Simulation summary

crystal, system, method, remark, quadrupole coupling C_Q of ¹⁷O [MHz], field-gradient asymmetry η
amorphous InGaZnO4 generated with a cooling rate of 270 K/ps, "O atom (bonded to 3 In; to 3 In and 1 Zn without the defect; 3.34 Å from the defect) at interstitial H (charge +1; as a hydroxyl; nearest metals Ga at 2.5 Å, In at 2.7 Å, Zn at 3.0 Å, In at 3.2 Å and Ga at 3.6 Å)", r²SCAN, such values missed their lab check; a learned potential made the glass, 3.25, 0.63